DFT results

| compound | space group | case | method | remark | result |
|---|---|---|---|---|---|
| intermetallic Zr6MnBi2 | P-62m, No. 189 | - | r²SCAN+rVV10 | - | bulk modulus 103 GPa |
| Ba2Pd(AsO4)2 | C2/m, No. 12 | - | r²SCAN | - | bulk modulus 57 GPa |
| ZnAlAsSe(012) surface | Pmm2, No. 25 | - | r²SCAN | may be polar | surface energy 0.8 J/m2 |
| CdGaPS(11-20) surface | R3m, No. 160 | - | r²SCAN+rVV10 | - | surface energy 0.7 J/m2 |
| dysprosium gallium sulfide Dy3GaS6 | Cmc2_1, No. 36 | - | HSE06+D3 | - | volume 22 Å³/atom |
| cadmium beryllium selenide Cd3BeSe4 | P-43m, No. 215 | - | TASK | - | calculated excess of the least direct gap over the band gap in TASK 0.00 eV |
| praseodymium iron boride PrFe4B4 | P4_2/n, No. 86 | (100) facet | r²SCAN | - | surface energy 2.0 J/m2 |
| stannite Cu2ZnSiTe4 | I-42m, No. 121 | - | derived from AMSET without the carriers' screening of phonons (r²SCAN's bands fitted to HSE06's, with spin-orbit coupling), and from the phonons' Boltzmann equation (r²SCAN) | - | peak figure of merit with holes at 600 K for the lattice scaled from 300 K 0.371 |